crystal & system & method & remark & defect transition level (0/-1) above E$_V$ of GaAs [eV] & thermodynamic transition level (0/-1), energy below the conduction band edge of GaAs [eV] & thermodynamic transition level ε(0/-1) relative to the valence band maximum of amorphous Al$_2$O$_3$ [eV] & E$_c$ − E(0/-1), amorphous Al$_2$O$_3$ [eV] & defect transition level (-2/-3) above E$_V$ of GaAs [eV] & thermodynamic transition level (-2/-3), energy below the conduction band edge of GaAs [eV] \\
\hline
Ga vacancy in the interface region of an Al$_2$O$_3$ overlayer on Ga-terminated GaAs(001) & 0.8 Å into the GaAs from interface 1, the upper cation-terminated (001) face of GaAs against Al2O3, at a site bonded to 2 As + 2 O & HSE06 & one site in one model; one charge is only metastable; this method missed its lab check & -0.09 & 1.34 & 2.67 & 2.76 & 1.28 & -0.03 \\